Simulation summary

## Co₃PtAl₄ [Pmmm]
PBEsol results
lowest optical phonon frequency at Γ (imaginary shown as negative): 119.2 cm^-1

## Rh₇Li [Fm3̄m]
GFN1-xTB (tight binding) results
lowest optical phonon frequency at Γ (imaginary shown as negative): 106.4 cm^-1

## Ta₃TiC₂Si₂ [P3m1]
PBEsol results
lowest optical phonon frequency at Γ (imaginary shown as negative): 83.24 cm^-1

## HfTaV₂Ge₂ [P4mm]
PET-OMAD-S (machine-learned potential) results
lowest optical phonon frequency at Γ (imaginary shown as negative): 86.27 cm^-1

## HfPd₂CoSi₄ [Pm]
PET-OMat-S (machine-learned potential) results
remark: doubtful: it relaxed to a cell whose proportions differ from the given one's by over 8%
lowest optical phonon frequency at Γ (imaginary shown as negative): 80.44 cm^-1

## Tl₂MgH₄ [I4/mmm]
r2SCAN results
lowest optical phonon frequency at Γ (imaginary shown as negative): -151.6 cm^-1

## Li₄UO₅ [I4/m], biaxial ε∥ = +1.5%, (001) plane
r2SCAN results
lowest optical phonon frequency at Γ (imaginary shown as negative): 146.2 cm^-1
average electronic part of the relative permittivity: 3.937
directionally averaged long-wavelength refractive index: 1.984
extraordinary minus ordinary refractive index: 0.063

## TiFe2In [P4/mmm]
rVV10 results
lowest optical phonon frequency at Γ (imaginary shown as negative): 115.4 cm^-1

## Mg₂Al₂S₃Te₂ [P3̄m1]
rev-vdW-DF2 results
lowest optical phonon frequency at Γ (imaginary shown as negative): 31.90 cm^-1

## C3H3IN2O3 [P21/m]
rVV10 results
lowest optical phonon frequency at Γ (imaginary shown as negative): 35.46 cm^-1

## LiSrH₃ [Pm3̄m], lattice parameters set to LiBaH₃ values
PBEsol results
lowest optical phonon frequency at Γ (imaginary shown as negative): 194.1 cm^-1
average electronic part of the relative permittivity: 4.777
directionally averaged long-wavelength refractive index: 2.186
extraordinary minus ordinary refractive index: 0.000

## V₃NP [I4/mcm]
MACE-MPA-0 (machine-learned potential) results
lowest optical phonon frequency at Γ (imaginary shown as negative): 92.23 cm^-1

## ZnSiPBi [Cc]
PBEsol results
lowest optical phonon frequency at Γ (imaginary shown as negative): 47.44 cm^-1

## AuGaO2 [P63/mmc]
MACE-MPA-0 (machine-learned potential) results
lowest optical phonon frequency at Γ (imaginary shown as negative): 50.60 cm^-1

## V6Cr5Ga [Immm]
PBEsol results
lowest optical phonon frequency at Γ (imaginary shown as negative): 151.7 cm^-1

## BeMg₃S₂Se₂ [R3m]
r2SCAN results
lowest optical phonon frequency at Γ (imaginary shown as negative): 46.17 cm^-1